Computed values

formula & system & functional & remark & IR band intensity per simulation cell (electric field along the surface normal) [km/mol] \\
\hline
α-cristobalite SiO2(101) surface with 4.9 single silanol groups per nm² & band of the symmetric Hf-O stretch of OH bonded to two Hf (mixed with the Hf-O stretch of O bonded to two Hf; one mode per cell) at the reacting site after the step Hf-O-H* + Hf(NMe2)4 → Hf-O-Hf(NMe2)3* + HNMe2 (earlier: HfCl4 binds at O-H and loses Cl as HCl, then H2O replaces the grafted group's Cl with OH, releasing HCl (three times)), 1.6 nm² cell & r²SCAN+rVV10 & not checked against measurements; the product may have lower forms; less sure, as it couples to atoms that were held & 23 \\